Simulation summary

Q: What does r2SCAN+rVV10 give for HfNH (R-3m)?
A: The net magnetic moment is 0.00 μB/atom.

Task: estimate the DFT (PBE) result for ThIr3 (R-3m).
Answer: formation energy -0.67 eV/atom